Calculated properties

compound; functional; remark; n-type Schottky barrier [eV]; p-type Schottky barrier [eV]
CuCrO2(1-102) (R-3m) with a VTc(100) (Pm-3m) overlayer; r²SCAN+rVV10 with HSE06 band edges; this method failed a lab check: a barrier's change between two metals on one substrate; 0.946; 2.31
Cd in contact with CdS(0001); r²SCAN with HSE06 band edges; "this method failed a lab check: a barrier's change between two contacts on one III–V crystal; this method failed a lab check: a barrier's change between two nitrides or other such compounds on Si or Ge"; 0.341; 1.82
BAs(111)B (F-43m) with a Cd(0001) (P63/mmc) overlayer, lattice match 2; r²SCAN+rVV10 with HSE06 band edges; this method failed a lab check: a barrier's change between two metals on one substrate; 1.64; 0.111
AlGaN2(010) (Pmc21) [wurtzite (10-10)] with a Co(10-11) (P63/mmc) overlayer; r²SCAN+rVV10 with HSE06 band edges; this method failed a lab check: a barrier's change between two metals on one substrate; 1.94; 2.44
SrS(100) (Fm-3m) with a TiO(20-1) (C2/m) overlayer, lattice match 2; r²SCAN+rVV10 with HSE06 band edges; this method failed a lab check: a barrier's change between two metals on one substrate; 0.548; 2.87
SnO2(110) (P42/mnm) with a LaRh(010) (Cmcm) overlayer; r²SCAN+rVV10 with HSE06 band edges; this method failed a lab check: a barrier's change between two metals on one substrate; -0.233; 3.09
Y3Si5 in contact with SiGe(100); r²SCAN with HSE06 band edges; -; 0.432; 0.602
monolayer MoTe2 on Co(10-10); r²SCAN+rVV10 with HSE06 band edges; this method failed a lab check: a barrier's change between two contacts, against spectra; 0.587; 0.789